* Mg2 S5 Zn3 in I-4m2, (100) facet, 3.9 Å thick film: DFT-r2SCAN ionization energy 6.60 eV
* ScGeBiTe4 in R3m, sheet, 1 layer: r2SCAN+rVV10 (remark: doubtful) ionization energy 6.01 eV
* Ga2 In1 P2 Sb1 in Imm2, (010) facet, 4.1 Å thick film: mTASK ionization energy 4.19 eV
* As2 K5 Rb1 in P3m1, (11-20) facet, 11.5 Å thick film: DFT-HSE06 ionization energy 2.48 eV
* CaAgBi in P63mc, (10-10) surface, 8.3 Å film: DFT-r2SCAN ionization energy 4.25 eV
* strontium selenate in I4_1/a, (001) facet, 6.1 Å thick film: DFT-r2SCAN ionization energy 7.48 eV
* Al1 Ga1 N2 in P3m1, (11-20) facet, 4.7 Å thick film: DFT-PBEsol ionization energy 5.51 eV
* As2 Cd1 Sr2 in Cmc2_1, (100) facet, 4.4 Å thick film: DFT (LDA) ionization energy 2.91 eV
* perovskite YRuO3, (001) facet, 10.2 Å thick film: DFT-HSE06 (remark: doubtful: a missing or small moment may come from starting with too little spin, or none) ionization energy 4.47 eV
* Cd2 O1 Te1 in I-42d, (110) facet, 4.1 Å thick film: TM ionization energy 5.69 eV
* MgAl2GeN4 in I-42m, (100) surface, 9.0 Å film: DFT-HSE06 ionization energy 6.62 eV
* silicon diarsenide, neutral Si vacancy (site 1 of 2) in a sheet, periodic cell with 48 atoms: DFT (LDA) ionization energy 4.95 eV
* In3 P1 Sb2 in Cm, (010) facet, 6.7 Å thick film: DFT-PBEsol ionization energy 4.66 eV
* strontium orthogermanate in P2_1/m, (100) facet, 10.8 Å thick film: DFT-r2SCAN ionization energy 5.92 eV
* Cu2 O2 S2 Sr2 Zn1 in I4/mmm, (100) facet, 7.9 Å thick film: DFT-r2SCAN ionization energy 4.17 eV
* O8 Sr2 Zr3 in C2/m, (110) facet, 11.2 Å thick film: DFT-r2SCAN ionization energy 5.80 eV
* Cd2 Ge1 Se4 in I-42m, (101) facet, 5.2 Å thick film: HISS ionization energy 6.89 eV
* Sn2 Sr1 Te3 in C2/m, (010) facet, 20.5 Å thick film: DFT-HSE06 ionization energy 5.08 eV
* Ga1 In1 Se1 Te1 in P6_3mc, atomically thin sheet, 3 ML: HSE06+D3 (remark: doubtful) ionization energy 6.09 eV
* carborundum in R3m, atomically thin sheet, 3 ML: r2SCAN+rVV10 (remark: doubtful) ionization energy 4.63 eV; vs lab value: SiC (phase not stated): ionisation energy = 6.5 eV (approximate value)
* Hf1 O6 Pb2 Ru1 in I4/m, (100) facet, 8.5 Å thick film: DFT-HSE06 ionization energy 5.66 eV
* Ba1 Li1 P1 in P6_3/mmc, (11-20) facet, 9.0 Å thick film: vdW-DF3-opt2 ionization energy 3.15 eV
* InGaAsSb in P2221, (110) surface, 17.3 Å film: PBEsol+D3(BJ) ionization energy 4.55 eV
* Al1 B1 N2 in R3m, (11-20) facet, 4.3 Å thick film: LAK ionization energy 5.00 eV
* barium hafnium sulfide in R-3c, (10-10) facet, 6.1 Å thick film: DFT-PBEsol ionization energy 5.67 eV
* I3 In1 Mn1, (110) surface slab, ca. 8 Å thick, in the ordered crystal's own setting, outermost I sites occupied by Br: DFT (LDA) ionization energy 5.73 eV
* diphosphorus trisulfide in Pmn2_1, atomically thin sheet, 3 ML: rVV10 ionization energy 6.13 eV
* F5 K1 Rb4 in I4/m, (100) facet, 8.8 Å thick film: rev-vdW-DF2 ionization energy 5.59 eV
* Mo2 S3 Se1 in Pmc2_1, atomically thin sheet, 1L: r2SCAN+D3(BJ) (remark: doubtful) ionization energy 6.19 eV
* CsAgCl2 in P4/nmm, (001) surface, 9.7 Å film: DFT-r2SCAN ionization energy 5.50 eV
* Al1 In1 N4 Sc2 in P4mm, (110) facet, 8.9 Å thick film: DFT-HSE06 ionization energy 4.39 eV
* Al4 Ga1 N5 in I-4, (100) facet, 7.0 Å thick film: TASK ionization energy 5.70 eV